First-principles data

* In4Al2P3As3 (space group Cm): DFT-r2SCAN hole mass (harmonic mean over directions) 0.192 m_e
* Mg2In3AlO8 (space group R-3m): optB88-vdW hole mass (harmonic mean over directions) 1.351 m_e
* 1T-HfS2 (space group P-3m1), sheet, 3 layers: PBE+D3(BJ) hole mass (harmonic mean over directions) 0.264 m_e
* Mg3Zn3S2Se3Te (space group Pm): DFT (LDA) hole mass (harmonic mean over directions) 0.379 m_e
* Sb2Se3 (space group Pnma), sheet, 2 layers: DFT (LDA) hole mass (harmonic mean over directions) 0.684 m_e
* HfSSe (space group P21/m), sheet, 2 layers: PBE+D3(BJ) hole mass (harmonic mean over directions) 0.211 m_e
* BP (space group P63/mmc), sheet, 2 layers: r2SCAN+rVV10 hole mass (harmonic mean over directions) 0.144 m_e
* Rb3AgCr2O8 (space group P-3m1): PBE+U (remark: doubtful) hole mass (harmonic mean over directions) 6.347 m_e
* Rb4AlGa3O8 (space group P-4m2): DFT-PBEsol (remark: doubtful) hole mass (harmonic mean over directions) 2.485 m_e
* ordered Mg0.8Cd0.2O (space group Immm): DFT-PBEsol hole mass (harmonic mean over directions) 1.803 m_e
* Si3GeSn2 (space group Imm2): GLLB-SC hole mass (harmonic mean over directions) 0.132 m_e
* HfZrGeSiO8 (space group I-4): r2SCAN+D3(BJ) hole mass (harmonic mean over directions) 1.519 m_e, energy of mixing from Zr2GeSiO8 and Hf2GeSiO8 in the I-4 structure 0.183 meV/atom
* Cr2ICl2Br3, isolated sheet: MS2 hole mass (harmonic mean over directions) 5.613 m_e, largest spin moment on one atom 2.743 μB
* KAuO2 (space group P21/c): DFT-PBE hole mass (harmonic mean over directions) 1.492 m_e, shear modulus (Hill average) 26.35 GPa, Young's modulus (Hill average) 69.22 GPa, highest zone-centre vibration of the computed cell 545.4 cm⁻¹, Poisson's ratio (Hill average) 0.314, longitudinal speed of sound in a polycrystal 3.788 km/s
* sulvanite-type Cu3TaS4 (space group P-43m): rev-vdW-DF2 hole mass (harmonic mean over directions) 0.786 m_e
* ZrTi2GeO8 (space group Pm): revPBE (remark: doubtful) hole mass (harmonic mean over directions) 4.675 m_e
* Ga2AlAs3 (space group Pm): PBE+D3 hole mass (harmonic mean over directions) 0.131 m_e
* ScBi3O4Se2 (space group Amm2): DFT (LDA) hole mass (harmonic mean over directions) 0.692 m_e
* Mg3Cd3S3Te2Se (space group P31m): DFT-PBE hole mass (harmonic mean over directions) 0.459 m_e, shear modulus (Hill average) 14.86 GPa, Young's modulus (Hill average) 40.10 GPa, highest zone-centre vibration of the computed cell 329.2 cm⁻¹, energy of mixing from MgCdSTe and MgCdSSe in the P3m1 structure -1.295 meV/atom
* InGaSe2 (space group P63mc), sheet, 1 layer: PBE+D3(BJ) (remark: doubtful) hole mass (harmonic mean over directions) 3.410 m_e
* RbAuI3 (space group C2/m): DFT-r2SCAN hole mass (harmonic mean over directions) 0.453 m_e
* K3AuSi4 (space group Pmmn): optB88-vdW hole mass (harmonic mean over directions) 0.698 m_e
* InAlO3 (space group R32): DFT-PBEsol (remark: doubtful) hole mass (harmonic mean over directions) 1.775 m_e
* MnP2O6 (space group P-31m): DFT-PBEsol (remark: doubtful) hole mass (harmonic mean over directions) 1.335 m_e